revPBE predicts that the hafnium zirconium oxide HfZrO4 in P2_1/c (remark: doubtful: it includes the strain energy of another functional's geometry) has an energy relative to the Pc phase of -12.02 meV atom⁻¹.